compound	case	method	remark	initial-state Ga 1s core-level binding energy shift relative to the Ga average in the defect-free film [eV]	Ga 1s binding energy shift without final-state effects, relative to the same atom in the absence of the defect [eV]
reduced-density amorphous InGaZnO4 (ρ = 5.53 g cm⁻³)	Ga atom (bonded to 4 O; 3.63 Å from the defect) at an O vacancy (charge 0; the missing O was bonded to 1 In, 1 Ga and 2 Zn; nearest metals In at 1.9 Å, Zn at 2.0 Å, Zn at 2.2 Å, Ga at 2.3 Å and Zn at 3.6 Å)	r²SCAN	not checked against measurements; a learned potential made the glass; with the core hole its sign may differ	-0.16	0.06